At the DFT (LDA) level, a neutral S vacancy (site 7 of 7) in TaW3S7Te (P3m1, no. 156) (36-atom supercell, referenced to the pure elements) (remark: doubtful: it includes the strain energy of another functional's geometry) shows a formation energy of 3.11 eV.